Calculated properties

[ωB97X-D3(BJ)] gaseous [CuI]2, name: copper monoiodide dimer: d(Cu–Cu) = 2.429 angstrom, minimum Cu-I distance = 2.515 angstrom
[ωB97X-D3(BJ)] gaseous [(CuH)2]⁻, doublet, anion of: copper monohydride dimer: d(Cu–Cu) = 2.531 angstrom, minimum Cu-H distance = 1.555 angstrom